{"compound": "subsurface interstitial N in stepped Mo(321)", "system": "most favorable subsurface site in the top 2.15 Å for the most weakly adsorbed atom at a coverage of 5.4 N atoms per nm² (3 per supercell), the rest left on the surface", "method": "RPBE on rescaled rev-vdW-DF2 geometries", "remark": "the same calculation in rev-vdW-DF2 missed its lab check on pure metals", "ΔE relative to on-surface N [eV]": 1.33}